DFT results

According to TASK, Rh₂In₃(0001) surface (P3̄m1) (10.9 Å film) has a density of states within about 0.2 eV of the Fermi level of 0.473 states/eV per atom.